Simulation summary

crystal & space group & theory & result & observed \\
\hline
rhombohedral Co$_{2}$S$_{3}$ & No. 146 & r2SCAN & mass per unit volume 4.37 g/cm3; atomisation energy per atom 4.03 eV per atom; N(E$_{F}$) 0.37 per eV per atom & Co2S3 (phase not stated): density = 4.8 g/cm³ (cubic crystals) \\
monoclinic Si$_{4}$Y$_{2}$Zr$_{3}$ & No. 14 & r2SCAN & mass per unit volume 5.15 g/cm3; energy relative to competing phases -27 meV atom⁻¹; atomisation energy per atom 5.83 eV per atom; N(E$_{F}$) 0.61 per eV per atom & - \\